* gamma-TiCu (space group P4/nmm), (001) surface, 17.8 Å film: SevenNet-0 (machine-learned potential) surface energy σ 2.15 J/m²
* ordered PbS$_{0.5}$Se$_{0.5}$ (space group R$\bar{3}$m), (10$\bar{1}$0) surface plane, 6.1 Å thick film: PET-OMAD-S (machine-learned potential) surface energy σ 0.45 J/m²
* GaAl3N4 (space group P3m1), (11-20) surface, 7.8 Å film: DFT (PBEsol) surface energy σ 2.28 J/m²
* SeTe$_2$Zn$_3$ (space group P3m1), (11$\bar{2}$0) surface plane, 8.4 Å thick film: RPBE (remark: doubtful: it includes the strain energy of another functional's geometry) surface energy σ 0.17 J/m²
* B1 NZr, (001) surface plane, 13.7 Å thick film: DFT-LDA (remark: doubtful: it includes the strain energy of another functional's geometry) surface energy σ 1.81 J/m²
* PtTe2 (space group P-3m1), (11-20) surface, 8.1 Å film: DFT (PBEsol) (remark: doubtful: it includes the strain energy of another functional's geometry) surface energy σ 0.95 J/m²
* CoCu (space group R$\bar{3}$m), (11$\bar{2}$0) surface plane, 8.6 Å thick film: PET-OMat-S (machine-learned potential) surface energy σ 2.01 J/m²
* AlN (space group Fm-3m), (110) surface, 17.2 Å film: PBE+D4 (remark: doubtful: it includes the strain energy of another functional's geometry) surface energy σ 3.75 J/m²